Compound & System & Method & Minimum Hirshfeld spin population on a single CO ligand & max. Hirshfeld spin population per carbonyl ligand \\
\hline
gaseous IrCl(CO)2⁻ & doublet, anion of: dicarbonylchloroiridium & ωB97X-D3(BJ) & 0.17 & 0.19 \\